Calculated properties

Compound  Theory  Remark  Result
asymmetric 40.5° grain boundary (5 -14 3)/(-5 -13 6) (Σ23) in fcc Al  PBEsol  not checked against measurements; sensitive to the k-points  grain boundary energy (γgb) 0.65 J m⁻²
(114)[1-10] symmetric tilt grain boundary in MoSi2 with the C11b structure  PBEsol  not checked against measurements  GBE (grain boundary energy) 1.957 J m⁻²
Σ9 (221)[1-10] symmetric tilt grain boundary in bcc Mo  r2SCAN  this method missed its lab check  grain boundary energy (γgb) 2.258 J m⁻²; excess volume divided by interface area, δV 0.25 Å
the Σ17 (410)[001] symmetric tilt grain boundary in bcc W  r2SCAN  this method missed its lab check  GBE (grain boundary energy) 2.733 J m⁻²; V_exc/A 0.30 Å
asymmetric (-9 3 4)/(7 -1 -16) grain boundary with a misorientation of 59° in C11b WSi2  PBEsol  not checked against measurements; a lower structure may exist  grain boundary energy (γgb) 2.4 J m⁻²
Σ67 (972) symmetric tilt grain boundary with a [-111] tilt axis in fcc iridium  PBEsol  the same calculation in r2SCAN missed its lab check  GBE (grain boundary energy) 2.071 J m⁻²
asymmetric tilt grain boundary in fcc Cu with tilt axis [111], θ = 19.1° and GB planes (-1 5 -4)/(-1 2 -1)  RPBE  not checked against measurements; a lower structure may exist; sensitive to the k-points; may depend on the cell's size  grain boundary energy (γgb) 0.74 J m⁻²
the Σ3 (55-1)/(117)[1-10] asymmetric tilt grain boundary in rock-salt TiN  RPBE  not checked against measurements; a lower structure may exist  GBE (grain boundary energy) 1.667 J m⁻²